First-principles data

- CoTi(PO4)2 [P1]: r2SCAN+U opposite-spin valence band edge below the VBM 0.83 eV, CBM offset between the two spin channels 0.00 eV
- AmBrCl [Pnma, No. 62]: r2SCAN+rVV10 opposite-spin valence band edge below the VBM 3.49 eV, CBM offset between the two spin channels 0.49 eV
- NH4YbP2O7 [P2_1/c, No. 14]: r²SCAN opposite-spin valence band edge below the VBM 0.36 eV, CBM offset between the two spin channels 4.45 eV
- CuPbCa2F8 [P-1, No. 2]: r2SCAN+U opposite-spin valence band edge below the VBM 0.00 eV, CBM offset between the two spin channels 2.66 eV
- C22H16Cl4CuS18 [P-1, No. 2]: r2SCAN+rVV10 opposite-spin valence band edge below the VBM 0.01 eV, CBM offset between the two spin channels 0.01 eV
- C6H12MnO14P2 [P-1, No. 2]: r2SCAN+U+rVV10 opposite-spin valence band edge below the VBM 1.09 eV, CBM offset between the two spin channels 0.00 eV
- Li4Ni3MnP4O16 [Pm, No. 6]: r2SCAN+U opposite-spin valence band edge below the VBM 1.25 eV, CBM offset between the two spin channels 0.05 eV
- EuK3Si2O7 [P6_3/mmc, No. 194]: r²SCAN opposite-spin valence band edge below the VBM 0.30 eV, CBM offset between the two spin channels 3.21 eV
- Er2Mn2O7 [Fd-3m]: r2SCAN+U opposite-spin valence band edge below the VBM 0.01 eV, CBM offset between the two spin channels 1.26 eV
- Rb3Ce3HfS8 [R-3m]: r2SCAN+rVV10 opposite-spin valence band edge below the VBM 0.03 eV, CBM offset between the two spin channels 0.04 eV
- BaCuInF7 [C2/c]: r2SCAN+U opposite-spin valence band edge below the VBM 0.14 eV, CBM offset between the two spin channels 1.25 eV
- TlAgPuCl5 [C2/c]: r2SCAN+U opposite-spin valence band edge below the VBM 0.76 eV, CBM offset between the two spin channels 1.56 eV